First-principles data

crystal; space group; method; remark; result
R-3m PtTe(0001) on P63mc CdBr2(0001); -; r2SCAN+rVV10 with HSE06 band edges; this method failed a lab check: a barrier's change between two metals on one substrate; "electron barrier 0.755 eV; hole barrier 3.13 eV"
Ti5SnN2; Cmmm; r²SCAN; -; volume 14 Å³/atom